At the DFT (PBEsol) level, S substituting for N in Ti3InN (R-3m) (1 in 7) (remark: doubtful: the moment doesn't fit the electron count, so bands are partly filled on this k-mesh) shows a total magnetic moment per cell of 2.378 μ_B and a maximum site-projected spin moment of 0.091 μ_B. At the r2SCAN+rVV10 level, Mo replacing Ag (Mo_Ag) in AgC₂N₃ (Pnma, no. 62) (1 in 8) shows a total magnetic moment per cell of 5 μ_B. According to r2SCAN+D3(BJ)-ATM, Sr substituting for Rb in RbCN5O2 (P1) (1 in 4) has a total magnetic moment per cell of 1 μ_B and a maximum site-projected spin moment of 0.196 μ_B. According to DFT (PBEsol), a neutral Ge vacancy (V_Ge) (site 9 of 11) in SnGe₁₁Si₂ (Cm, no. 8) (42-atom cell) (remark: doubtful) has a total magnetic moment per cell of 0.198 μ_B and a maximum site-projected spin moment of 0.029 μ_B. At the DFT (PBEsol) level, Fe replacing Ni (Fe_Ni) in TiRh₂Ni (P4/mmm, no. 123) (1 in 8) (remark: doubtful) shows a total magnetic moment per cell of 1.224 μ_B. According to DFT (PBEsol), Ir replacing Ta (Ir_Ta) in Ba₂AlTaO₆ (Fm-3m, no. 225) (1 in 4) has a total magnetic moment per cell of 2 μ_B. At the DFT (PBEsol) level, a neutral S vacancy (V_S) (next to 4 La) in LaHS₂ (P2₁/m, no. 11) (32-atom cell) (remark: doubtful: the moment doesn't fit the electron count, so bands are partly filled on this k-mesh) shows a total magnetic moment per cell of 0.928 μ_B and a maximum site-projected spin moment of 0.065 μ_B. At the BLYP level, F replacing O (F_O) (site 2 of 4) in JBW-type SiO₂ (1 in 24) shows a total magnetic moment per cell of 1 μ_B. At the hybrid DFT (HSE06) level, Si substituting for Sb (site 4 of 4) in Ga3Al5As4Sb4 (R3m) (1 in 12) (remark: doubtful) shows a total magnetic moment per cell of 0.000 μ_B and a maximum site-projected spin moment of 0.046 μ_B. At the DFT (r2SCAN) level, a neutral Zn vacancy (V_Zn) in LaZnF₅ (C2/c, no. 15) (28-atom cell) shows a total magnetic moment per cell of 2 μ_B and a maximum site-projected spin moment of 0.249 μ_B. According to LMBJ, a neutral Se antisite on the P site (Se_P) in Zn₄P₆N₁₂Se (I-43m, no. 217) (46-atom cell) has a total magnetic moment per cell of 1 μ_B and a maximum site-projected spin moment of 0.161 μ_B. At the mTASK level, Nb replacing Ni (Nb_Ni) in hexagonal perovskite BaNiO₃ (1 in 6) shows a total magnetic moment per cell of 1 μ_B and a maximum site-projected spin moment of 0.502 μ_B. At the PBEsol+SOC level, Rh substituting for Mg in wurtzite MgTe (P63mc) (1 in 18) shows a total magnetic moment per cell of 2.972 μ_B, a maximum site-projected spin moment of 1.505 μ_B and a largest orbital moment magnitude on any atom of 0.242 μ_B. At the DFT (LDA) level, Sb replacing S (Sb_S) in chalcopyrite CuGaS₂ (1 in 16) (remark: doubtful) shows a total magnetic moment per cell of 0.000 μ_B and a maximum site-projected spin moment of 0.000 μ_B. At the DFT (PBEsol) level, Te replacing Nb (Te_Nb) in pyrochlore Ca₂Nb₂O₇ (1 in 8) (remark: doubtful: the moment doesn't fit the electron count, so bands are partly filled on this k-mesh) shows a total magnetic moment per cell of 0.549 μ_B and a maximum site-projected spin moment of 0.083 μ_B. At the DFT (PBEsol) level, a neutral Sc vacancy in ScInGaN3 (Cc) (36-atom cell) shows a total magnetic moment per cell of 3 μ_B and a maximum site-projected spin moment of 0.554 μ_B. According to r2SCAN+rVV10, In replacing Ti (In_Ti) (site 2 of 2) in AgCrTiS₄ (P2, no. 3) (1 in 4) (remark: doubtful: the moment doesn't fit the electron count, so bands are partly filled on this k-mesh) has a total magnetic moment per cell of 11.3 μ_B and a maximum site-projected spin moment of 2.825 μ_B. According to DFT (PBEsol), Bi substituting for Zn (site 3 of 5) in Cd3Zn5S5Se3 (Pm) (1 in 10) (remark: doubtful: the moment doesn't fit the electron count, so bands are partly filled on this k-mesh) has a total magnetic moment per cell of 0.704 μ_B and a maximum site-projected spin moment of 0.189 μ_B. At the DFT (r2SCAN) level, Zr replacing Ti (Zr_Ti) (next to 4 Pt, 4 Ti and 4 Zn) in Ti₃Pt₂Zn (Pmma, no. 51) (1 in 12) (remark: doubtful) shows a total magnetic moment per cell of 7.13 μ_B and a maximum site-projected spin moment of 0.628 μ_B. At the DFT (PBEsol) level, Pt substituting for Ca in K2NiF4-type Ca2SiO4 (I4/mmm) (1 in 10) shows a total magnetic moment per cell of 1.998 μ_B and a maximum site-projected spin moment of 1.273 μ_B. According to DFT (r2SCAN), Sn replacing Al (Sn_Al) in a sheet of AlCl₃ (1 in 8) has a total magnetic moment per cell of 1 μ_B and a maximum site-projected spin moment of 0.307 μ_B. At the optB88-vdW+U+SOC level, P substituting for Zn (site 1 of 2) in Zn3V2O8 (Cmce) (1 in 6) shows a total magnetic moment per cell of 3 μ_B, a maximum site-projected spin moment of 1.471 μ_B and a largest orbital moment magnitude on any atom of 0.037 μ_B. At the DFT (r2SCAN) level, Ge substituting for Bi (site 3 of 4) in Bi4Ta2O11 (P-1) (1 in 8) shows a total magnetic moment per cell of 1 μ_B and a maximum site-projected spin moment of 0.191 μ_B. According to r2SCAN+D3(BJ), the neutral H interstitial (Hᵢ) in RbNaIrF₆ (P312, no. 149) (27-atom cell) has a total magnetic moment per cell of 2 μ_B and a maximum site-projected spin moment of 0.532 μ_B. At the DFT (r2SCAN) level, a neutral O vacancy (V_O) (site 3 of 3) in BaCoS₂O₈ (C2/m, no. 12) (36-atom cell) shows a total magnetic moment per cell of 9 μ_B and a maximum site-projected spin moment of 2.664 μ_B. At the r2SCAN+rVV10 level, Zr replacing La (Zr_La) in K₂AcLaS₄ (P2/m, no. 10) (1 in 4) shows a total magnetic moment per cell of 1 μ_B and a maximum site-projected spin moment of 0.480 μ_B. At the r2SCAN+rVV10 level, a neutral Na antisite on the La site (Na_La) in NaSr₂LaS₄ (P2/m, no. 10) (32-atom cell) (remark: doubtful: the moment doesn't fit the electron count, so bands are partly filled on this k-mesh) shows a total magnetic moment per cell of 1.678 μ_B and a maximum site-projected spin moment of 0.292 μ_B. At the r2SCAN+D3(BJ) level, Ge replacing O (Ge_O) in rhombohedral BaTiO₃ (1 in 21) shows a total magnetic moment per cell of 2 μ_B and a maximum site-projected spin moment of 0.668 μ_B. At the DFT (r2SCAN) level, Br replacing S (Br_S) (5-fold site) in Y₂OS₂ (P2₁/c, no. 14) (1 in 16) shows a total magnetic moment per cell of 0.992 μ_B and a maximum site-projected spin moment of 0.057 μ_B. According to DFT (r2SCAN), a neutral In vacancy (V_In) (site 2 of 2) in In₂Ga₅PAs₆ (R3m, no. 160) (42-atom cell) (remark: doubtful: the moment doesn't fit the electron count, so bands are partly filled on this k-mesh) has a total magnetic moment per cell of 0.775 μ_B and a maximum site-projected spin moment of 0.225 μ_B. According to hybrid DFT (HSE06), Bi replacing Te (Bi_Te) in Mg₂Cd₂S₃Te (R3m, no. 160) (1 in 4) (remark: doubtful) has a total magnetic moment per cell of 0.000 μ_B and a maximum site-projected spin moment of 0.000 μ_B. At the vdW-DF2 level, Pd substituting for Al in delafossite CuAlO2 (R-3m) (1 in 13) shows a total magnetic moment per cell of 1 μ_B and a maximum site-projected spin moment of 0.550 μ_B.